[TASK] Ga5AlP4As2 in P3m1: computed band gap = 1.1 eV
[HSE06] Ta2V4CN2 in C2, no. 5, on the lattice of Ta2Nb4CN2: density of states within about 0.2 eV of the Fermi level = 0.382 states/eV per atom
[SevenNet-0 (machine-learned potential)] ScLiO2 in R-3m, no. 166: energy of formation = -2.9 eV per atom
[r2SCAN] Ba3Sr2CaSi2Cl4 in C2, no. 5: volume = 33 Å³ per atom
[PBEsol] TiVNi in I4mm (remark: without LO-TO splitting): top optical phonon = 286 cm⁻¹
[PBEsol] Au3VSe4 in P-43m, +0.75% biaxial strain in the (110) plane: energy relative to the unstrained cell = 0.525 meV/atom, mean in-plane stress, positive in tension = 0.425 GPa
[r²SCAN-L] LiYPtPb in F-43m, no. 216 (remark: doubtful: the gap is so narrow that the bands may be crossed or inverted): computed smallest direct gap = 0.261 eV
[RPA@PBEsol] MoHfFeAl in P4mm, no. 99 (remark: doubtful: it includes the strain energy of another functional's geometry): energy of formation = -0.1 eV per atom
[r2SCAN] BaGeO3 in R-3, -0.5% biaxial strain in the (11-20) plane: lattice constant c = 17.34 Å, density = 6.091 g/cm³, mean distance to the nearest neighbour = 2.036 Å, shortest distance from Ba to its first shell of neighbours = 2.497 Å, longest distance from Ba to its first shell of neighbours = 2.500 Å, strain normal to the (11-20) plane = 0.388 % [lab value: unstrained BaGeO3 (hexagonal): density 4.73 g/cm³]
[AM05] Cu7Ge in Fm-3m, no. 225, +0.75% shear strain between [110] and [001]: computed band gap = 0.0 eV
[r2SCAN] RbZn2BO3Cl2 in R32, no. 155, at 6 GPa: volume = 18 Å³ per atom
[rVV10] TiSn3Te7S in Pm, no. 6 (remark: doubtful: the cell and its end members may not have kept one structure): energy of mixing from TiSn3S8 and TiSn3Te8 in the P2/m structure = -19.31 meV/atom